Pd2Au2Ag3 (C2/m, #12); EAM (force field) (remark: without LO-TO splitting); highest optical phonon frequency at Γ 172 cm^-1
NaSrBi (P-62m, #189); PET-OMAD-S (machine-learned potential) (remark: without LO-TO splitting); highest optical phonon frequency at Γ 192 cm^-1